Computed values

Q: What does PET-MAD-S 1.6 (machine-learned potential) give for rhombohedral TiHfCN(11-20) in R3m, #160 (film thickness 4.7 Å)?
A: The surface energy is 3.71 J/m2.

Task: estimate the PET-OMAD-S (machine-learned potential) result for rock salt lanthanum arsenide(1 1 0) in Fm-3m, #225 (film thickness 15.3 Å).
Answer: surface energy 0.90 J/m2

Task: estimate the PBE result for the (110) surface of In2Si2O7 in C2/m (15.6 Å film) (remark: doubtful: it includes the strain energy of another functional's geometry).
Answer: surface energy 0.70 J/m2

Q: What does rev-vdW-DF2 give for orthorhombic CoNiGe2(0 1 0) in Pmc21, #26 (film thickness 6.0 Å) (remark: doubtful: it includes the strain energy of another functional's geometry)?
A: The surface energy is 2.04 J/m2.

Task: estimate the PBEsol result for hexagonal TaSiC2(10-10) in P63mc, #186 (film thickness 11.1 Å).
Answer: surface energy 1.78 J/m2

Task: estimate the PBEsol result for orthorhombic ordered Hf0.5Ti0.5Si2(0 1 0) in Amm2, #38 (film thickness 5.4 Å).
Answer: surface energy 2.27 J/m2

Q: What does PBEsol give for CuAu-type LiBi(1 1 0) (film thickness 7.1 Å)?
A: The surface energy is 0.49 J/m2.

Task: estimate the PBE result for hexagonal AgCd(11-20) in P-6m2, #187 (film thickness 6.0 Å) (remark: doubtful: it includes the strain energy of another functional's geometry).
Answer: surface energy 0.64 J/m2

Q: What does PBE give for the (0 1 0) face of orthorhombic zirconium germanate (ZrGeO4) in Cmmm, #65 (film thickness 10.1 Å)?
A: The surface energy is 1.09 J/m2.

Task: estimate the PBE result for the (110) surface of alpha-MoSi2 in I4/mmm (13.5 Å film) (remark: doubtful: it includes the strain energy of another functional's geometry).
Answer: surface energy 2.16 J/m2

Q: What does r²SCAN give for α-magnesium hydride(0 0 1) in P42/mnm, #136 (film thickness 15.0 Å) (remark: doubtful: it includes the strain energy of another functional's geometry)?
A: The surface energy is 0.82 J/m2.

Q: What does LDA give for the (11-20) surface of In2GaSbAs2 in P3m1 (4.4 Å film) (remark: doubtful: it includes the strain energy of another functional's geometry)?
A: The surface energy is 0.52 J/m2.

Task: estimate the PBE result for monoclinic AgAlSSe(0 1 0) in Cc, #9 (film thickness 4.2 Å).
Answer: surface energy 0.27 J/m2

Q: What does PBE give for the (0 0 1) face of orthorhombic diantimony trioxide (Sb2O3) in Pccn, #56 (film thickness 5.4 Å) (remark: doubtful: it includes the strain energy of another functional's geometry)?
A: The surface energy is 0.80 J/m2.

Task: estimate the SevenNet-0 (machine-learned potential) result for the (11-20) surface of TiNbCN in R3m (6.1 Å film).
Answer: surface energy 2.43 J/m2

Q: What does PET-OMAD-S+D3(BJ) (machine-learned potential) give for monoclinic Sc5InN6(1 0 0) in C2/m, #12 (film thickness 6.8 Å)?
A: The surface energy is 1.97 J/m2.

Q: What does PBE give for the (1 0 0) face of titania(B) (film thickness 11.8 Å)?
A: The surface energy is 0.68 J/m2.
Measurements on TiO2 (rutile, P42/mnm) find a mean surface energy of 2.2 J/m² (anhydrous surface).

Q: What does PBE give for the (100) surface of TiMoGe2Si2 in C2 (4.2 Å film)?
A: The surface energy is 1.24 J/m2.

Q: What does PET-OMat-S (machine-learned potential) give for monoclinic Ta2NbC3(1 0 0) in C2/m, #12 (film thickness 6.7 Å)?
A: The surface energy is 1.24 J/m2.

Q: What does PBE give for the (110) surface of TaNbRu2 in P4/mmm (8.7 Å film)?
A: The surface energy is 2.36 J/m2.

Q: What does PBE give for orthorhombic HfIn(0 1 0) in Pnma, #62 (film thickness 4.1 Å) (remark: doubtful: it includes the strain energy of another functional's geometry)?
A: The surface energy is 1.16 J/m2.

Task: estimate the rigid-ion Morse (force field) result for α-quartz germanium oxide(0001) in P3221, #154 (film thickness 9.5 Å).
Answer: surface energy 1.22 J/m2

Task: estimate the PET-MAD-S 1.6 (machine-learned potential) result for the (10-10) surface of Be2GaTi3 in P-3m1 (14.6 Å film).
Answer: surface energy 2.16 J/m2

Task: estimate the PBE result for orthorhombic YAlSi(1 0 0) in Cmcm, #63 (film thickness 8.0 Å) (remark: doubtful: it includes the strain energy of another functional's geometry).
Answer: surface energy 1.25 J/m2